DFT results

Q: What does DFT (PBEsol) give for bismuth on the germanium site (BiGe) in α-PbO2-type GeO2 (1 in 8)?
A: The substitution energy is 3.84 eV.